With DFT (r2SCAN), we obtain for the (110) surface of Hf2RhAu3 in P4mm (7.4 Å film) a surface energy σ of 1.5 J/m2.
Calculations on the (10-10) face of hexagonal MnAl6Si2 in No. 189 (11.8 Å thick) with DFT (r2SCAN) yield a surface energy σ of 0.9 J/m2.
Calculations on the (010) surface of AgZnInSe3 in Cm (6.2 Å film) with r²SCAN+D3(BJ)-ATM (remark: doubtful: it includes the strain energy of another functional's geometry) yield a surface energy σ of 0.5 J/m2.
Calculations on the (100) face of tetragonal W2RuNi in No. 139 (5.7 Å thick) with MS1 (remark: doubtful: it includes the strain energy of another functional's geometry) yield a surface energy σ of 3.5 J/m2.
With r²SCAN+SOC, we obtain for the (101) face of tetragonal NbIr in No. 123 (4.6 Å thick) (remark: doubtful: it includes the strain energy of another functional's geometry) a surface energy σ of 2.2 J/m2.
With hybrid DFT (HSE06), we obtain for the (100) surface of NiCu2Al in I4/mmm (5.3 Å film) (remark: doubtful: it includes the strain energy of another functional's geometry) a surface energy σ of 1.8 J/m2.
With DFT (PBEsol), we obtain for the (110) face of tetragonal CaLa5 in No. 123 (5.1 Å thick) a surface energy σ of 0.8 J/m2.
With DFT (PBEsol), we obtain for the (100) face of tetragonal BaAu2InSn in No. 119 (6.9 Å thick) a surface energy σ of 0.8 J/m2.
Calculations on the (11-20) face of rhombohedral Ba2AuP in No. 160 (9.1 Å thick) with SevenNet-0 (machine-learned potential) yield a surface energy σ of 0.4 J/m2.
Calculations on the (10-10) face of trigonal MgCd3Zn2S6 in No. 157 (6.0 Å thick) with MACE-MPA-0+D3(BJ) (machine-learned potential) yield a surface energy σ of 0.5 J/m2.
Calculations on the (010) face of orthorhombic Sc4CP2 in No. 55 (15.5 Å thick) with MACE-MPA-0 (machine-learned potential) yield a surface energy σ of 1.6 J/m2.
Calculations on the (10-10) face of hexagonal Ca3PdAl3Ge2 in No. 189 (6.0 Å thick) with PET-OMAD-S (machine-learned potential) yield a surface energy σ of 1.1 J/m2.
With DFT (LDA), we obtain for the (100) face of tetragonal Fr2AsOF5 in No. 107 (6.4 Å thick) (remark: doubtful: it includes the strain energy of another functional's geometry) a surface energy σ of 0.2 J/m2.
Calculations on the (10-10) face of trigonal Nb2W4Mo3 in No. 164 (7.8 Å thick) with BLYP (remark: doubtful: it includes the strain energy of another functional's geometry) yield a surface energy σ of 2.4 J/m2.
Calculations on the (110) face of orthorhombic Mo3GeSi5 in No. 44 (12.2 Å thick) with WC (remark: doubtful: it includes the strain energy of another functional's geometry) yield a surface energy σ of 2.6 J/m2.
With r²SCAN+SOC, we obtain for the (100) face of tetragonal In4GaAs4Sb in No. 119 (4.3 Å thick) (remark: doubtful: it includes the strain energy of another functional's geometry) a surface energy σ of 0.4 J/m2.
With DFT (r2SCAN), we obtain for the (100) face of tetragonal CsRbBr2F2 in No. 107 (4.2 Å thick) a surface energy σ of 0.2 J/m2.
Calculations on the (001) surface of BaAsF in Cmcm (4.3 Å film) with DFT (PBEsol) yield a surface energy σ of 0.5 J/m2.
With SCAN+rVV10, we obtain for the (10-10) face of hexagonal ZrPdAg in No. 194 (12.3 Å thick) (remark: doubtful: it includes the strain energy of another functional's geometry) a surface energy σ of 2.1 J/m2.
With PBEsol+SOC, we obtain for the (110) surface of BaSr2CrF8 in P-1 (3.5 Å film) (remark: doubtful: it includes the strain energy of another functional's geometry) a surface energy σ of 0.3 J/m2.
With PET-OMat-S (machine-learned potential), we obtain for the (110) face of tetragonal Hf2Zr2TiN5 in No. 107 (6.7 Å thick) a surface energy σ of 1.1 J/m2.
With DFT (r2SCAN), we obtain for the (11-20) face of trigonal Mg2Ti4CN in No. 164 (6.1 Å thick) a surface energy σ of 2.1 J/m2.
With DFT (r2SCAN), we obtain for the (11-20) face of hexagonal SrHgSn in No. 186 (4.9 Å thick) a surface energy σ of 0.7 J/m2.
Calculations on the (11-20) surface of In4P3As in P3m1 (4.2 Å film) with PET-MAD-S 1.6 (machine-learned potential) yield a surface energy σ of 0.5 J/m2.
Calculations on the (100) face of orthorhombic Rb3AuSn4 in No. 59 (14.1 Å thick) with DFT (r2SCAN) yield a surface energy σ of 0.3 J/m2.
Calculations on the (11-20) face of hexagonal CuZnAs in No. 186 (6.2 Å thick) with hybrid DFT (HSE06) (remark: doubtful: it includes the strain energy of another functional's geometry) yield a surface energy σ of 0.6 J/m2.
Calculations on the (101) surface of ZrAu in P4/mmm (9.8 Å film) with DFT (PBEsol) yield a surface energy σ of 1.6 J/m2.
Calculations on the (110) face of tetragonal Pt5Cu4 in No. 139 (11.4 Å thick) with DFT (PBEsol) yield a surface energy σ of 2.1 J/m2.
Calculations on the (110) surface of Mg5Hf3 in P4/mmm (8.8 Å film) with PET-OMat-S (machine-learned potential) yield a surface energy σ of 1.1 J/m2.
Calculations on the (010) face of orthorhombic Na3H2I in No. 71 (9.4 Å thick) with hybrid DFT (HSE06) yield a surface energy σ of 0.2 J/m2.
With DFT (PBEsol), we obtain for the (100) face of tetragonal ScSbTe in No. 139 (8.3 Å thick) a surface energy σ of 0.7 J/m2.
Calculations on the (10-10) face of hexagonal MgLaCu in No. 189 (13.2 Å thick) with DFT (PBEsol) yield a surface energy σ of 1.1 J/m2.